Simulation summary

MACE-MPA-0 (machine-learned potential) gives Cu<sub>2</sub>P<sub>2</sub>S<sub>7</sub> (space group C2/m) (remark: doubtful: it relaxed to a cell whose proportions differ from the given one's by over 8%) an incompressibility of 29 GPa. MACE-MPA-0 (machine-learned potential) predicts that LaYNb<sub>2</sub>O<sub>8</sub> (space group C2) has an incompressibility of 120 GPa. SevenNet-0 (machine-learned potential) predicts that RuRhAgAl (space group F-43m) has an incompressibility of 165 GPa. MACE-MPA-0 (machine-learned potential) gives AlSc<sub>3</sub>O<sub>6</sub> (space group R3) an incompressibility of 178 GPa.